Relaxed structures from a DFT study of the reaction InCl(g) → InCl* (adsorption of a growth species) on clean InAs(110)

They can include metastable forms and reference structures, such as a clean host or a free molecule. Learned potentials proposed many of the starting structures, and made any amorphous part.

A slab (As30ClH12In31), relaxed in r2SCAN+rVV10 with the first 24 atoms held:
74
Lattice="12.9031 0 0 0 12.1652 0 0 0 27.5" pbc="T T F"
H 0 1.01 6
H 4.301 1.01 6
H 8.602 1.01 6
H 0 7.093 6
H 4.301 7.093 6
H 8.602 7.093 6
H 2.151 3.679 6.18
H 6.452 3.679 6.18
H 10.753 3.679 6.18
H 2.151 9.761 6.18
H 6.452 9.761 6.18
H 10.753 9.761 6.18
In 0 0 7.429
In 4.301 0 7.429
In 8.602 0 7.429
As 2.151 4.562 7.429
As 6.452 4.562 7.429
As 10.753 4.562 7.429
In 0 6.083 7.429
In 4.301 6.083 7.429
In 8.602 6.083 7.429
As 2.151 10.645 7.429
As 6.452 10.645 7.429
As 10.753 10.645 7.429
In 2.156 2.951 9.537
In 6.456 2.959 9.545
In 10.747 2.953 9.539
In 2.156 9.019 9.518
In 6.448 9.034 9.539
In 10.75 9.029 9.536
As -0.001 1.436 9.597
As 4.309 1.431 9.604
As 8.6 1.427 9.606
As 0 7.506 9.608
As 4.305 7.501 9.61
As 8.597 7.506 9.61
As 2.159 4.424 11.728
As 6.453 4.421 11.746
As 10.743 4.429 11.733
In 0.001 5.942 11.709
In 4.308 5.959 11.728
In 8.597 5.965 11.725
As 6.463 10.516 11.736
As 10.745 10.515 11.729
As 2.152 10.559 11.671
In 4.326 12.063 11.719
In 8.604 12.07 11.733
In 12.879 12.062 11.702
As 12.899 1.474 13.826
As 0.01 7.487 13.84
In 2.166 9.021 13.809
As 4.294 1.436 13.873
As 8.598 1.459 13.88
As 4.294 7.476 13.863
As 8.602 7.506 13.876
In 6.432 9.011 13.944
In 10.763 9.018 13.94
In 2.154 3.006 13.988
In 6.435 3.001 14.018
In 10.749 3.009 13.996
In 4.426 11.622 15.549
In 8.591 11.623 15.536
In 12.785 11.677 15.495
In 8.595 5.551 15.606
In 0.038 5.638 15.736
In 4.289 5.71 15.827
As 2.117 10.445 16.107
As 2.167 4.221 16.292
As 6.444 4.281 16.323
As 10.768 4.297 16.316
As 6.491 10.269 16.303
As 10.734 10.315 16.276
In 1.409 7.982 17.261
Cl 3.963 7.453 17.72

A slab (As30ClH12In31), relaxed in r2SCAN+rVV10 with the first 24 atoms held:
74
Lattice="12.9031 0 0 0 12.1652 0 0 0 27.5" pbc="T T F"
H 0 1.01 6
H 4.301 1.01 6
H 8.602 1.01 6
H 0 7.093 6
H 4.301 7.093 6
H 8.602 7.093 6
H 2.151 3.679 6.18
H 6.452 3.679 6.18
H 10.753 3.679 6.18
H 2.151 9.761 6.18
H 6.452 9.761 6.18
H 10.753 9.761 6.18
In 0 0 7.429
In 4.301 0 7.429
In 8.602 0 7.429
As 2.151 4.562 7.429
As 6.452 4.562 7.429
As 10.753 4.562 7.429
In 0 6.083 7.429
In 4.301 6.083 7.429
In 8.602 6.083 7.429
As 2.151 10.645 7.429
As 6.452 10.645 7.429
As 10.753 10.645 7.429
In 6.436 2.947 9.536
In 10.768 2.948 9.536
In 2.15 2.96 9.544
In 2.15 9.042 9.545
In 6.45 9.024 9.527
In 10.754 9.024 9.527
As 0.01 1.425 9.609
As 4.29 1.425 9.609
As 8.602 1.446 9.591
As 0.007 7.503 9.615
As 4.293 7.503 9.615
As 8.602 7.504 9.596
As 6.43 4.41 11.734
As 10.774 4.411 11.734
In 8.602 5.902 11.664
In 0.012 5.953 11.73
In 4.289 5.952 11.728
As 2.15 10.538 11.738
As 6.449 10.547 11.692
As 10.754 10.547 11.693
In 4.301 12.077 11.743
In 8.602 12.078 11.7
In 12.902 12.077 11.743
As 2.15 4.393 11.768
As 8.602 7.457 13.744
As 8.601 1.505 13.83
In 6.495 9.007 13.848
In 10.709 9.007 13.85
As 4.349 1.415 13.931
As 12.854 1.416 13.932
As 4.312 7.511 13.863
As 12.892 7.512 13.865
In 2.15 9.016 13.924
In 2.15 2.912 14.017
In 6.467 3.056 14.042
In 10.736 3.058 14.043
In 8.603 11.705 15.492
In 4.308 5.554 15.597
In 12.893 5.555 15.599
In 0.025 11.562 15.591
In 4.273 11.562 15.592
In 8.599 5.925 15.887
As 6.531 10.292 16.191
As 10.672 10.29 16.194
As 2.149 4.267 16.295
As 6.493 4.362 16.335
As 10.707 4.363 16.337
As 2.149 10.23 16.307
In 8.59 8.424 17.462
Cl 8.59 9.602 19.524
